compound & symmetry & case & functional & remark & result \\
\hline
Rh & Fm-3m, No. 225 & Ta solute–vacancy exchange jump into a neighboring Rh site, jump vector (0, 0.5, 0.5) in fractional coordinates, jump length 2.69 Å & r2SCAN + a wind-force scattering model & this method missed its lab check; its sign is often wrong in transition metals & electron-wind coefficient K, the wind's effective charge times the resistivity (negative if pushed along the electron flow) (current along the jump) 95 μΩ cm \\
NiSi & Pnma, No. 62 & single Ni self-diffusion hop by the vacancy mechanism, jump vector (-0.5, 0, 0.12) in fractional coordinates, jump length 2.64 Å & PBEsol + a wind-force scattering model & the same calculation in r2SCAN missed its lab check; its sign is often wrong in transition metals & electron-wind coefficient K, the wind's effective charge times the resistivity (negative if pushed along the electron flow) (current along the jump) -204 μΩ cm \\
CuAl2 & I4/mcm, No. 140 & single Al self-diffusion hop by the vacancy mechanism, jump vector (0.18, 0.18, -0.5) in fractional coordinates, jump length 2.85 Å & RPBE + a wind-force scattering model & the same calculation in r2SCAN missed its lab check & electron-wind coefficient K, the wind's effective charge times the resistivity (negative if pushed along the electron flow) (current along the jump) -114 μΩ cm \\
HfSi2 & Cmcm & jump of one host Si atom into a neighboring Si vacancy, 2.39 Å jump with fractional vector 0, -0.11, -0.5, from the 4c Si site whose nearest neighbor is Si at 2.39 Å to an equivalent one & r2SCAN + a wind-force scattering model & this method missed its lab check; the calculated sign isn't robust; its sign is often wrong in transition metals & electron-wind coefficient K, the wind's effective charge times the resistivity (negative if pushed along the electron flow) (current along the jump) -17 μΩ cm; electron-wind coefficient K, the wind's effective charge times the resistivity (negative if pushed along the electron flow) (current along b) -22 μΩ cm; electron-wind coefficient K, the wind's effective charge times the resistivity (negative if pushed along the electron flow) (current along c) -14 μΩ cm \\
Ti5Si3 & P63/mcm, No. 193 & single Ti self-diffusion hop by the vacancy mechanism, Ti(6g) → equivalent site, jump length 3.16 Å, fractional displacement (0, 0.25, 0.5) & RPBE + a wind-force scattering model & the same calculation in r2SCAN missed its lab check; may be far off, as the crystal has few carriers; rough, as the atom's moment jumps along the path; not relaxed in its magnetic state; its sign is often wrong in transition metals & electron-wind coefficient K, the wind's effective charge times the resistivity (negative if pushed along the electron flow) (current along the jump) 185 μΩ cm \\
Ag & Fm-3m, No. 225 & Re solute–vacancy exchange jump into a neighboring Ag site, jump vector (0, 0.5, 0.5) in fractional coordinates, jump length 2.9 Å & PBEsol + a wind-force scattering model & the same calculation in r2SCAN missed its lab check; the functionals differ widely; not relaxed in its magnetic state & electron-wind coefficient K, the wind's effective charge times the resistivity (negative if pushed along the electron flow) (current along the jump) -809 μΩ cm \\
Cu3Al & Pmmn, No. 59 & single Al self-diffusion hop by the vacancy mechanism, hop distance d = 4.19 Å, (Δx/a, Δy/b, Δz/c) = (-1, 0, 0), axes chosen so that a < b & RPBE + a wind-force scattering model & the same calculation in r2SCAN missed its lab check & electron-wind coefficient K, the wind's effective charge times the resistivity (negative if pushed along the electron flow) (current along the jump) -41 μΩ cm \\
Rh2Si & Pnma, No. 62 & single Rh self-diffusion hop by the vacancy mechanism, 2.81 Å hop, Δr = (0.32, -0.5, 0.14) in fractional coordinates, from the Rh 4c site (NN Si, 2.39 Å) to a symmetry-equivalent site & RPBE + a wind-force scattering model & the same calculation in r2SCAN missed its lab check; its sign is often wrong in transition metals & electron-wind coefficient K, the wind's effective charge times the resistivity (negative if pushed along the electron flow) (current along the jump) -169 μΩ cm \\
Cu2Al3 & P-3m1, No. 164 & single Al self-diffusion hop by the vacancy mechanism, initial site Al 1a, final site Al 2d, hop distance 2.94 Å, jump vector [0.33, 0.67, 0.35] in crystal coordinates & PBEsol + a wind-force scattering model & the same calculation in r2SCAN missed its lab check; the calculated sign isn't robust & electron-wind coefficient K, the wind's effective charge times the resistivity (negative if pushed along the electron flow) (current along the jump) -24 μΩ cm \\
Ru & P63/mmc, No. 194 & Mg solute–vacancy exchange jump into a neighboring Ru site, jump vector (0.33, 0.67, 0.5) in fractional coordinates, jump length 2.64 Å & r2SCAN + a wind-force scattering model & this method missed its lab check; its sign is often wrong in transition metals & electron-wind coefficient K, the wind's effective charge times the resistivity (negative if pushed along the electron flow) (current along the jump) 42 μΩ cm; electron-wind coefficient K, the wind's effective charge times the resistivity (negative if pushed along the electron flow) (current along c) 48 μΩ cm; electron-wind coefficient K, the wind's effective charge times the resistivity (negative if pushed along the electron flow) (current across c) 31 μΩ cm \\
Au & Fm-3m, No. 225 & Ge solute–vacancy exchange jump into a neighboring Au site, jump vector (0, 0.5, 0.5) in fractional coordinates, jump length 2.92 Å & LAK + a wind-force scattering model & the same calculation in r2SCAN missed its lab check & electron-wind coefficient K, the wind's effective charge times the resistivity (negative if pushed along the electron flow) (current along the jump) -471 μΩ cm \\
W & Im-3m, No. 229 & Hf solute–vacancy exchange jump into a neighboring W site, jump vector (0.5, 0.5, 0.5) in fractional coordinates, jump length 2.74 Å & RPBE + a wind-force scattering model & the same calculation in r2SCAN missed its lab check; its sign is often wrong in transition metals & electron-wind coefficient K, the wind's effective charge times the resistivity (negative if pushed along the electron flow) (current along the jump) 53 μΩ cm \\
Cu & Fm-3m, No. 225 & Pd solute–vacancy exchange jump into a neighboring Cu site, jump vector (0, 0.5, 0.5) in fractional coordinates, jump length 2.53 Å & RPBE + a wind-force scattering model & the same calculation in r2SCAN missed its lab check & electron-wind coefficient K, the wind's effective charge times the resistivity (negative if pushed along the electron flow) (current along the jump) -119 μΩ cm \\
ZrAl & Cmcm, No. 63 & single Zr self-diffusion hop by the vacancy mechanism, jump vector (0, 0.32, 0.5) in fractional coordinates, jump length 4.08 Å & PBEsol + a wind-force scattering model & the same calculation in r2SCAN missed its lab check; its sign is often wrong in transition metals & electron-wind coefficient K, the wind's effective charge times the resistivity (negative if pushed along the electron flow) (current along the jump) -171 μΩ cm \\
Pd2Si & P-62m, No. 189 & single Pd self-diffusion hop by the vacancy mechanism, 2.97 Å hop from the Pd 3f site to a symmetry-equivalent site, Δr = (0.26, -0.26, 0) in fractional coordinates & PBEsol + a wind-force scattering model & the same calculation in r2SCAN missed its lab check; the crystal distorts easily, so it may depend on the cell; may depend on the cell's size; its sign is often wrong in transition metals & electron-wind coefficient K, the wind's effective charge times the resistivity (negative if pushed along the electron flow) (current along the jump) -151 μΩ cm \\
Mo3Al & Pm-3n, No. 223 & single Mo self-diffusion hop by the vacancy mechanism, jump vector (-0.25, 0.5, -0.25) in fractional coordinates, jump length 3.03 Å & LAK + a wind-force scattering model & the same calculation in r2SCAN missed its lab check; its sign is often wrong in transition metals & electron-wind coefficient K, the wind's effective charge times the resistivity (negative if pushed along the electron flow) (current along the jump) -148 μΩ cm \\
Al & Fm-3m, No. 225 & Pt solute–vacancy exchange jump into a neighboring Al site, jump vector (0, 0.5, 0.5) in fractional coordinates, jump length 2.83 Å & PBEsol + a wind-force scattering model & the same calculation in r2SCAN missed its lab check & electron-wind coefficient K, the wind's effective charge times the resistivity (negative if pushed along the electron flow) (current along the jump) -386 μΩ cm \\
Ir & Fm-3m, No. 225 & Hf solute–vacancy exchange jump into a neighboring Ir site, jump vector (0, 0.5, 0.5) in fractional coordinates, jump length 2.72 Å & LAK + a wind-force scattering model & the same calculation in r2SCAN missed its lab check; its sign is often wrong in transition metals & electron-wind coefficient K, the wind's effective charge times the resistivity (negative if pushed along the electron flow) (current along the jump) 79 μΩ cm \\
PdSi & Pnma, No. 62 & single Pd self-diffusion hop by the vacancy mechanism, jump vector (-0.5, 0, 0.12) in fractional coordinates, jump length 2.88 Å & r2SCAN + a wind-force scattering model & this method missed its lab check; its sign is often wrong in transition metals & electron-wind coefficient K, the wind's effective charge times the resistivity (negative if pushed along the electron flow) (current along the jump) -148 μΩ cm; electron-wind coefficient K, the wind's effective charge times the resistivity (negative if pushed along the electron flow) (current along a) -118 μΩ cm \\
Mo & Im-3m, No. 229 & Sn solute–vacancy exchange jump into a neighboring Mo site, jump vector (0.5, 0.5, 0.5) in fractional coordinates, jump length 2.73 Å & r2SCAN + a wind-force scattering model & this method missed its lab check; its sign is often wrong in transition metals & electron-wind coefficient K, the wind's effective charge times the resistivity (negative if pushed along the electron flow) (current along the jump) 58 μΩ cm \\
Ta & Im-3m, No. 229 & Zn solute–vacancy exchange jump into a neighboring Ta site, jump vector (0.5, 0.5, 0.5) in fractional coordinates, jump length 2.86 Å & PBEsol + a wind-force scattering model & the same calculation in r2SCAN missed its lab check; its sign is often wrong in transition metals & electron-wind coefficient K, the wind's effective charge times the resistivity (negative if pushed along the electron flow) (current along the jump) 66 μΩ cm \\
Al3Y & P63/mmc, No. 194 & single Al self-diffusion hop by the vacancy mechanism, jump vector (0.57, 0.57, 0) in fractional coordinates, jump length 3.56 Å & r2SCAN + a wind-force scattering model & this method missed its lab check; its sign is often wrong in transition metals & electron-wind coefficient K, the wind's effective charge times the resistivity (negative if pushed along the electron flow) (current along the jump) -195 μΩ cm \\
Al3Zr & I4/mmm, No. 139 & single Al self-diffusion hop by the vacancy mechanism, 2.93 Å hop from the 4d to the 4e Al sublattice, along (-0.5, 0, 0.12) in crystal coordinates, Al3Zr-type (D0_23) structure & r2SCAN + a wind-force scattering model & this method missed its lab check; the scattering model may not suit this case; its sign is often wrong in transition metals & electron-wind coefficient K, the wind's effective charge times the resistivity (negative if pushed along the electron flow) (current along the jump) -78 μΩ cm; electron-wind coefficient K, the wind's effective charge times the resistivity (negative if pushed along the electron flow) (current along c) -46 μΩ cm; electron-wind coefficient K, the wind's effective charge times the resistivity (negative if pushed along the electron flow) (current across c) -114 μΩ cm \\
Ta2Si & I4/mcm & jump of one host Ta atom into a neighboring Ta vacancy, 3.23 Å jump with fractional vector 0, -0.33, 0.5 & RPBE + a wind-force scattering model & the same calculation in r2SCAN missed its lab check; its sign is often wrong in transition metals & electron-wind coefficient K, the wind's effective charge times the resistivity (negative if pushed along the electron flow) (current along the jump) -102 μΩ cm \\
RhSi & Pnma, No. 62 & single Si self-diffusion hop by the vacancy mechanism, jump vector (0, -1, 0) in fractional coordinates, jump length 3.09 Å & LAK + a wind-force scattering model & the same calculation in r2SCAN missed its lab check; may be far off, as the crystal has few carriers; its sign is often wrong in transition metals; the jump passes through an intermediate minimum & electron-wind coefficient K, the wind's effective charge times the resistivity (negative if pushed along the electron flow) (current along the jump) 68 μΩ cm \\
Nb & Im-3m, No. 229 & W solute–vacancy exchange jump into a neighboring Nb site, jump vector (0.5, 0.5, 0.5) in fractional coordinates, jump length 2.86 Å & RPBE + a wind-force scattering model & the same calculation in r2SCAN missed its lab check; its sign is often wrong in transition metals & electron-wind coefficient K, the wind's effective charge times the resistivity (negative if pushed along the electron flow) (current along the jump) 109 μΩ cm \\
ZrSi & Cmcm, No. 63 & single Zr self-diffusion hop by the vacancy mechanism, jump vector (0, 0.29, -0.5) in fractional coordinates, jump length 3.44 Å & LAK + a wind-force scattering model & the same calculation in r2SCAN missed its lab check; the calculated sign isn't robust; its sign is often wrong in transition metals & electron-wind coefficient K, the wind's effective charge times the resistivity (negative if pushed along the electron flow) (current along the jump) 4 μΩ cm \\
W5Si3 & I4/mcm, No. 140 & single W self-diffusion hop by the vacancy mechanism, 2.87 Å hop between equivalent W 16k sites, jump vector (0.15, 0, -0.5) in fractional coordinates & r2SCAN + a wind-force scattering model & this method missed its lab check; its sign is often wrong in transition metals & electron-wind coefficient K, the wind's effective charge times the resistivity (negative if pushed along the electron flow) (current along the jump) -250 μΩ cm; electron-wind coefficient K, the wind's effective charge times the resistivity (negative if pushed along the electron flow) (current along c) -333 μΩ cm; electron-wind coefficient K, the wind's effective charge times the resistivity (negative if pushed along the electron flow) (current across c) -8 μΩ cm \\
HfAl & Cmcm, No. 63 & single Al self-diffusion hop by the vacancy mechanism, jump vector (0, 0, 1) in fractional coordinates, jump length 4.27 Å & RPBE + a wind-force scattering model & the same calculation in r2SCAN missed its lab check; another atom leaves its site on the way; its sign is often wrong in transition metals & electron-wind coefficient K, the wind's effective charge times the resistivity (negative if pushed along the electron flow) (current along the jump) -73 μΩ cm \\
HfSi & Pnma, No. 62 & single Si self-diffusion hop by the vacancy mechanism, jump vector (0.5, 0, -0.22) in fractional coordinates, jump length 3.63 Å & RPBE + a wind-force scattering model & the same calculation in r2SCAN missed its lab check; its sign is often wrong in transition metals & electron-wind coefficient K, the wind's effective charge times the resistivity (negative if pushed along the electron flow) (current along the jump) 101 μΩ cm \\
OsAl & Pm-3m, No. 221 & single Al self-diffusion hop by the vacancy mechanism, jump vector (1, 0, 0) in fractional coordinates, jump length 3 Å & PBEsol + a wind-force scattering model & the same calculation in r2SCAN missed its lab check; its sign is often wrong in transition metals & electron-wind coefficient K, the wind's effective charge times the resistivity (negative if pushed along the electron flow) (current along the jump) 91 μΩ cm \\
Al8Mo3 & C2/m & jump of one host Al atom into a neighboring Al vacancy, 2.65 Å jump with fractional vector -0.04, -0.5, 0.18, from the 4i Al site whose nearest neighbor is Al at 2.65 Å to an equivalent one, cell with β = 101° & r2SCAN + a wind-force scattering model & this method missed its lab check; the scattering model may not suit this case; may be far off, as the crystal has few carriers; the calculated sign isn't robust; its sign is often wrong in transition metals & electron-wind coefficient K, the wind's effective charge times the resistivity (negative if pushed along the electron flow) (current along the jump) -527 μΩ cm \\